Calculated properties

An As-for-N substitution complexed with a Sc-for-Ga substitution in gallium(III) nitride (GaN) (charge +2, spin 1, about Cs symmetry, nucleus: Ga with 3 N at 1.89 to 1.91 Å and 1 As at 2.41 Å, 2.41 Å from the atom with the most spin, mean of 2 alike) was studied in DD-PBE0 on HSE06 geometries (remark: the isotropic part lacks core polarization), where its Fermi contact term for ⁶⁹Ga equals -72.2 MHz and its b(⁶⁹Ga) (axial hf term, A∥ = a + 2b) equals 14.2 MHz. Within PBEsol on HSE06 geometries, a Cl-for-O substitution complexed with a N-for-O substitution in β-gallium(III) oxide (charge +1, spin 1/2, on the O site with 3 Ga at a mean 1.91 Å and the O site with 3 Ga at a mean 1.87 Å, about C1 symmetry, nucleus: Ga with 3 O at 1.83 to 1.86 Å and 1 N at 1.90 Å, 1.9 Å from the atom with the most spin) (remark: the isotropic part lacks core polarization) is found to have a Fermi contact term for ⁶⁹Ga of -109 MHz and a b(⁶⁹Ga) (axial hf term, A∥ = a + 2b) of 2.55 MHz. As on Ga's site next to interstitial H in zinc-blende GaAs (F-43m) (charge 0, spin 1/2, about C3v symmetry, nucleus: Ga with 4 As at 2.44 to 2.45 Å, 2.45 Å from the atom with the most spin, mean of 6 alike) was studied in r2SCAN on HSE06 geometries (remark: this charge is never the stable one; rough, as it's sensitive to the k-mesh; the isotropic part lacks core polarization; in a test radical the isotropic part was over 25% off the all-electron value), where its Fermi contact term for ⁶⁹Ga equals -11.5 MHz and its b(⁶⁹Ga) (axial hf term, A∥ = a + 2b) equals 0.55 MHz. A Ga-for-Al substitution complexed with a vacancy on the O sublattice in θ-aluminum oxide (charge +1, spin 1/2, on the Al site with 4 O at a mean 1.77 Å and the O site with 3 Al at a mean 1.83 Å, about Cs symmetry, nucleus: Ga with 3 O at 1.83 to 1.87 Å, part of the defect and with the most spin) was studied in DFT-HSE06 (remark: this charge is never the stable one; the isotropic part lacks core polarization), where its Fermi contact term for ⁶⁹Ga equals 2258 MHz and its b(⁶⁹Ga) (axial hf term, A∥ = a + 2b) equals 86.4 MHz. Sb on Ga's site in zinc-blende GaP (F-43m) (charge -1, spin 1/2, about C3v symmetry, nucleus: Ga with 4 P at 2.35 to 2.37 Å, 3.29 Å from the atom with the most spin, mean of 3 alike) was studied in DD-PBE0 on HSE06 geometries (remark: the isotropic part lacks core polarization), where its Fermi contact term for ⁶⁹Ga equals -19.7 MHz and its b(⁶⁹Ga) (axial hf term, A∥ = a + 2b) equals 2.10 MHz. Within DFT-HSE06, Li on Zn's site next to interstitial F in InGaZnO4 (P2/m) (Ga and Zn ordered in rows, charge -1, spin 1/2, about C1 symmetry, nucleus: Ga with 4 O at 1.82 to 1.87 Å, 1.82 Å from the atom with the most spin) (remark: the isotropic part lacks core polarization) is found to have a Fermi contact term for ⁶⁹Ga of -88.5 MHz and a b(⁶⁹Ga) (axial hf term, A∥ = a + 2b) of 1.62 MHz. Within r2SCAN on HSE06 geometries, a Ga-for-Zr substitution complexed with a Hf-for-Zr substitution in monoclinic zirconium dioxide (P2$_{1}$/c) (charge 0, spin 1/2, about C1 symmetry, nucleus: Ga with 6 O at 1.91 to 2.17 Å, part of the defect, 2.17 Å from the atom with the most spin) (remark: a lower, rearranged state exists; the isotropic part lacks core polarization; in a test radical the isotropic part was over 25% off the all-electron value) is found to have a Fermi contact term for ⁶⁹Ga of -42.3 MHz and a b(⁶⁹Ga) (axial hf term, A∥ = a + 2b) of -0.95 MHz. Ga on C's site in C (Fd-3m) (charge +1, spin 1, about C3v symmetry, nucleus: Ga with 4 C at 1.76 to 1.82 Å, part of the defect, 1.82 Å from the atom with the most spin) was studied in DFT-HSE06 (remark: probably depends on the cell's size; the isotropic part lacks core polarization), where its Fermi contact term for ⁶⁹Ga equals -151 MHz and its b(⁶⁹Ga) (axial hf term, A∥ = a + 2b) equals -35.8 MHz. Within DFT-HSE06, Ga on Al's site next to a vacancy of N in wurtzite AlN (P63mc) (charge -2, spin 1/2, about Cs symmetry, nucleus: Ga with 3 N at 2.03 to 2.06 Å, part of the defect, 2.75 Å from the atom with the most spin) (remark: the isotropic part lacks core polarization) is found to have a Fermi contact term for ⁶⁹Ga of -71.1 MHz and a b(⁶⁹Ga) (axial hf term, A∥ = a + 2b) of -9.07 MHz.